Computed values

| crystal | case | functional | remark | C_Q(¹⁷O) [MHz] | electric-field-gradient (EFG) asymmetry η |
|---|---|---|---|---|---|
| InGaZnO4 (amorphous, quench rate = 270 K/ps) | O atom (neighbours Ga at 1.89 Å (which has 4 O), In at 2.06 Å (5 O), In at 2.07 Å (5 O); 2.47 Å from the defect) at interstitial H (charge -1; as H on metal; nearest metals Ga at 1.8 Å, Zn at 1.8 Å, Zn at 2.0 Å, Ga at 2.7 Å and In at 3.5 Å) | LAK on r2SCAN geometries | such values missed their lab check; a learned potential made the glass; usually not the lowest form at this charge | 5.85 | 0.23 |